{"compound": "NbN", "space_group": "P-6m2", "system": "H migration by the interstitial mechanism", "method": "r2SCAN+rVV10 on rescaled r2SCAN geometries", "remark": "not checked against measurements", "migration barrier for diffusion along [001] (without zero-point energy) [eV]": 1.44, "migration barrier for diffusion along [001] (with zero-point energy from r2SCAN) [eV]": 1.35}